Computed values

We ran DFT (PBEsol) on rhombohedral TaLa2NaO6 (space group R3) and found that its hole eff. mass (directional harmonic avg.) is 2.258 m_0, its polycrystalline shear modulus in the Voigt-Reuss-Hill approximation is 46.19 GPa, its Young's modulus (Voigt–Reuss–Hill average) is 113.5 GPa, its C11 is 180.7 GPa, its C12 is 80.19 GPa and its C13 is 29.71 GPa.
When tetragonal TiLi2MgSe4 (space group I-4) is calculated with DFT (PBEsol), the hole eff. mass (directional harmonic avg.) is 1.169 m_0, the polycrystalline shear modulus in the Voigt-Reuss-Hill approximation is 9.70 GPa, the Young's modulus (Voigt–Reuss–Hill average) is 26.48 GPa, the C11 is 43.11 GPa, the C12 is 25.71 GPa and the C13 is 29.04 GPa.
When hexagonal IrLiS2 (space group P63/mmc) is calculated with TPSS, the hole eff. mass (directional harmonic avg.) is 1.183 m_0.
When orthorhombic Mg4CdSSe4 (space group Imm2) is calculated with r2SCAN meta-GGA (remark: doubtful), the hole eff. mass (directional harmonic avg.) is 0.672 m_0.
When tetragonal PdBa2H4 (space group I4/mmm) is calculated with LAK, the hole eff. mass (directional harmonic avg.) is 1.880 m_0.
When tetragonal MgAg2Sr2O2Se2 (space group I4/mmm) is calculated with DFT (PBEsol), the hole eff. mass (directional harmonic avg.) is 0.389 m_0, the polycrystalline shear modulus in the Voigt-Reuss-Hill approximation is 43.17 GPa, the Young's modulus (Voigt–Reuss–Hill average) is 108.5 GPa, the C11 is 145.8 GPa and the C12 is 65.18 GPa.
We ran r2SCAN meta-GGA on tetragonal CdCs2GeS4 (space group I-4) and found that its hole eff. mass (directional harmonic avg.) is 1.749 m_0.
We ran DFT (PBEsol) on rhombohedral Sc2Zn2MgO6 (space group R3m) and found that its hole eff. mass (directional harmonic avg.) is 1.078 m_0, its polycrystalline shear modulus in the Voigt-Reuss-Hill approximation is 52.99 GPa, its Young's modulus (Voigt–Reuss–Hill average) is 142.1 GPa, its C11 is 241.1 GPa and its C12 is 143.8 GPa.
When NaRhS2 (space group P-3m1) is calculated with DFT (PBEsol), the hole eff. mass (directional harmonic avg.) is 1.288 m_0, the polycrystalline shear modulus in the Voigt-Reuss-Hill approximation is 37.21 GPa, the Young's modulus (Voigt–Reuss–Hill average) is 95.54 GPa, the C11 is 153.6 GPa and the C12 is 57.23 GPa.
When AgLiCdO2 (space group C2/m) is calculated with MGGAC (remark: doubtful), the hole eff. mass (directional harmonic avg.) is 0.380 m_0.
When tetragonal InBN2 (space group P-4m2) is calculated with EV93, the hole eff. mass (directional harmonic avg.) is 0.334 m_0.
We ran optB88-vdW on Li2LaBiTe4 (space group P2/m) (remark: doubtful) and found that its hole eff. mass (directional harmonic avg.) is 0.291 m_0.
We ran DFT (PBEsol) on monoclinic Cs2Fr3HBr4 (space group C2/m) (remark: doubtful) and found that its hole eff. mass (directional harmonic avg.) is 2.410 m_0.
We ran r²SCAN+D3(BJ) on rhombohedral Mg2AsPSe6 (space group R3) and found that its hole eff. mass (directional harmonic avg.) is 0.916 m_0, its max. Γ phonon freq. (computed cell) is 446.5 1/cm and its alloy formation enthalpy from the R-3 parent compounds MgPSe3 and MgAsSe3 is 3.478 meV/atom.
We ran DFT (PBEsol) on AsNbO4 (space group Cmc21) (remark: doubtful) and found that its hole eff. mass (directional harmonic avg.) is 1.932 m_0.
We ran vdW-DF2 on hexagonal SrCa2Cl6 (space group P-62m) (remark: doubtful) and found that its hole eff. mass (directional harmonic avg.) is 1.177 m_0.